Task: estimate the PBEsol on HSE06 geometries result for the H$_{\mathrm{i}}$-Be$_{\mathrm{C}}$ complex in cubic carbon in Fd-3m, No. 227 (charge 0, spin 1/2, about Cs symmetry, nucleus: C with 1 H at 1.10 Å, 3 C at 1.52 to 1.54 Å and 1 Be at 1.87 Å, 2.75 Å from the atom with the most spin) (remark: probably depends on the cell's size).
Answer: A$_{iso}$(¹³C) 2.49 MHz, b(¹³C) (where A∥ = a + 2b) 4.18 MHz and Voronoi spin population of the atom 0.026 electrons

Q: What does PBEsol on HSE06 geometries give for the Si$_{\mathrm{C}}$-Cl$_{\mathrm{C}}$ complex in 4H-carborundum in P6$_{3}$mc, No. 186 (4H polytype, charge +2, spin 1/2, on the hexagonal site of C and the quasi-cubic site of C, about Cs symmetry, nucleus: C with 4 Si at 1.84 to 1.88 Å, 1.84 Å from the atom with the most spin, mean of 2 alike)?
A: The A$_{iso}$(¹³C) is 21.2 MHz, the b(¹³C) (where A∥ = a + 2b) is 1.62 MHz and the Voronoi spin population of the atom is 0.025 electrons.

Q: What does DD-PBE0 on HSE06 geometries give for the Ge$_{\mathrm{Al}}$-C$_{\mathrm{N}}$ complex in aluminium nitride (charge +1, spin 1/2, about Cs symmetry, nucleus: C with 1 Ge at 1.89 Å and 3 Al at 1.97 to 2.10 Å, part of the defect and with the most spin)?
A: The A$_{iso}$(¹³C) is 26.9 MHz, the b(¹³C) (where A∥ = a + 2b) is 55.6 MHz and the Voronoi spin population of the atom is 0.611 electrons.